Computed values

amorphous SiO2 on amorphous InGaZnO4, Si atom (bonded to 3 O at 1.58 to 1.69 Å and 1 Si at 2.39 Å; 1.4 Å from the defect's centre; 2.0 Å into the amorphous SiO2 from the interface) at an O vacancy (charge 0; 3.2 Å into the amorphous SiO2 from the interface) in a stack
functional: PBEsol ΔSCF on HSE06 geometries
remark: atoms' shifts narrowly missed their lab check; one small model of the interface; the frozen core made Si's shifts 12% too large in test molecules
core-level Si 2p binding-energy shift (relative to the same atom without the defect): -0.53 eV
initial-state part of the Si 2p shift (relative to the same atom without the defect): -0.11 eV
final-state (screening) part of the Si 2p shift (relative to the same atom without the defect): -0.42 eV